Q: What does rev-vdW-DF2 give for the reaction tmeda* → CH3N(CH3)CH2CHN(CH3)CH3* + H* on Si-terminated NiSi2(111) (tmeda: tetramethylethylenediamine) (remark: this method missed its lab check; the barrier may be too low, as DFT didn't follow the whole path)?
A: The activation energy from the adsorbed reactant is 1.57 eV and the ETS relative to the gas-phase reactant is 0.05 eV.

Q: What does optB88-vdW//rev-vdW-DF2 give for the reaction Ru(CH3)Cp(CO)* → Ru(CH3)(Cp)* + CO* on Ru(0001) (remark: the same calculation in rev-vdW-DF2 missed its lab check)?
A: The activation energy from the adsorbed reactant is 0.14 eV.

Task: estimate the r2SCAN+rVV10//rev-vdW-DF2 result for the reaction MoH2Cp2* → MoHCp2* + H* on Mo(111) (remark: the same calculation in rev-vdW-DF2 missed its lab check; it probably has a faster way to split).
Answer: activation energy from the adsorbed reactant 0.08 eV and ETS relative to the gas-phase reactant -4.08 eV

Task: estimate the r2SCAN+rVV10//rev-vdW-DF2 result for the reaction CHNH2* → NH2* + CH* on Si/Ti-terminated C54-TiSi2(131) (axes a < b < c) (remark: the same calculation in rev-vdW-DF2 missed its lab check).
Answer: activation energy from the adsorbed reactant 0.83 eV

Q: What does RPBE//rev-vdW-DF2 give for the reaction Rh(acac)(cod)* → Rh(cod)* + acac* on Rh(211) (acac: acetylacetonate, cod: 1,5-cyclooctadiene) (remark: DFT didn't follow the whole path)?
A: The activation energy from the adsorbed reactant is 0.17 eV and the ETS relative to the gas-phase reactant is 0.27 eV.

Task: estimate the rev-vdW-DF2 result for splitting of Al(CH2CHCH2)Cl* into AlCl* + CH2CHCH2* on the mixed aluminum/cobalt-terminated CoAl(110) surface (remark: this method missed its lab check).
Answer: activation energy from the adsorbed reactant 0.11 eV

Q: What does optB88-vdW//rev-vdW-DF2 give for the reaction CoI2* → CoI* + I* on Co/Si-terminated CoSi(100) (remark: the same calculation in rev-vdW-DF2 missed its lab check)?
A: The activation energy from the adsorbed reactant is 0.67 eV.

Task: estimate the r2SCAN+rVV10//rev-vdW-DF2 result for the reaction CH2C* → CH2* + C* on Ir(211) (remark: the same calculation in rev-vdW-DF2 missed its lab check).
Answer: activation energy from the adsorbed reactant 1.65 eV

Task: estimate the rev-vdW-DF2 result for the loss of one N(CH3)2 ligand from Al(N(CH3)2)2(Me-amd)* to give Al(N(CH3)2)(Me-amd)* + N(CH3)2* on RhAl(110) (Al/Rh-terminated) (Me-amd: N,N'-dimethylacetamidinate) (remark: this method missed its lab check; the barrier may be far too high, as the path may not begin at the reactant's lowest pose).
Answer: activation energy from the adsorbed reactant 0.83 eV and ETS relative to the gas-phase reactant -1.73 eV

Q: What does rev-vdW-DF2 give for *Al(CH3)F2 → *Al(CH3)F + *F on the Al/Ni-terminated NiAl(110) facet (remark: this method missed its lab check)?
A: The activation energy from the adsorbed reactant is 0.71 eV and the ETS relative to the gas-phase reactant is -1.03 eV.

Q: What does optB88-vdW//rev-vdW-DF2 give for surface decomposition of SiCl2I* to SiClI* + Cl* on the Si termination of NbSi2(10-12) (remark: the same calculation in rev-vdW-DF2 missed its lab check)?
A: The activation energy from the adsorbed reactant is 0.34 eV.

Q: What does optB88-vdW//rev-vdW-DF2 give for the reaction TaBr* → Ta* + Br* on N-terminated ε-TaN(10-11) (remark: the same calculation in rev-vdW-DF2 missed its lab check)?
A: The activation energy from the adsorbed reactant is 0.55 eV.

Q: What does r2SCAN+rVV10//rev-vdW-DF2 give for SiF4* → SiF3* + F* on the Ni/Si-terminated NiSi(010) surface (lattice parameters b < a < c) (remark: the same calculation in rev-vdW-DF2 missed its lab check)?
A: The activation energy from the adsorbed reactant is 0.70 eV and the ETS relative to the gas-phase reactant is 0.43 eV.

Q: What does rev-vdW-DF2 give for the reaction CH3CH* → CH3* + CH* on Pt(111) (remark: this method missed its lab check)?
A: The activation energy from the adsorbed reactant is 1.15 eV.

Q: What does optB88-vdW//rev-vdW-DF2 give for the loss of one H atom from adsorbed CH3CH(CH2)OH to the Ni(111) surface, leaving CH3C(CH2)OH* and H* (remark: the same calculation in rev-vdW-DF2 missed its lab check)?
A: The activation energy from the adsorbed reactant is 0.50 eV.

Q: What does r2SCAN+rVV10//rev-vdW-DF2 give for the reaction Ti(NH3)Cp2* → Ti(NH3)(Cp)* + (Cp)* on N/Ti-terminated TiN(100) (remark: the same calculation in rev-vdW-DF2 missed its lab check; DFT didn't follow the whole path)?
A: The activation energy from the adsorbed reactant is 0.46 eV.